Calculated properties

We ran ωB97M-V/SMD//B3LYP-D4 with no outer waters on the aqueous conversion of [Mn(C10H12N2O8)(H2O)]²⁻ (pentagonal bipyramidal, sextet, ligand bound by 2 amine N and 4 carboxyl O) to [Mn(C10H12N2O8)(H2O)2]²⁻ (capped octahedral, sextet, ligand bound by 2 amine N and 3 carboxyl O) (balanced by liquid water; ligand, in any protonation state: ethylenediaminetetraacetate) (remark: not checked against measurements) and found that its standard Gibbs energy change (ΔG°, 25 °C) is 27.8 kJ mol⁻¹.
When the etch step (*Ge)SiCl3 + H2O(g) → *GeH + SiCl3(OH)(g) (H2O breaking the last Si-Ge back bond) on Ge(111), with one H on each top Ge atom (1.25 nm² cell) is calculated with HSE06-D3(BJ)//r²SCAN+rVV10 (remark: its k-points omit Γ, so the gap may be too wide), the slab LUMO energy vs. vacuum after reaction, with any gas-phase product removed is -3.05 eV.
We ran r²SCAN+rVV10 on a freestanding ZrO2 membrane with (001) faces and 6 cation layers, derived from the antipolar orthorhombic Pbca polymorph (indexed on a 10.1 × 5.3 × 5.1 Å cell, bare, doped with 2 La for Zr and 1 O vacancy per 53 Å² cell, dopants in the second cation layer) (remark: this method missed its lab check; the doped film is only metastable with the dopants in the middle) and found that its E_seg(La) relative to mid-slab sites (negative if the segregated site is preferred) is -0.645 eV per La.
We ran binary-encounter-Bethe (BEB) theory on G0W0 levels//ωB97X-D3(BJ) on gaseous CuH(acac) (name: (acetylacetonato)hydridocopper) (remark: not checked against measurements) and found that its total ionization cross section at an incident electron energy of 70 eV is 18.0 Å², its total ionization cross section at an incident electron energy of 100 eV is 18.4 Å², its total ionization cross section at an incident electron energy of 200 eV is 15.8 Å², its total ionization cross section at an incident electron energy of 500 eV is 10.1 Å² and its total ionization cross section at an incident electron energy of 1000 eV is 6.37 Å².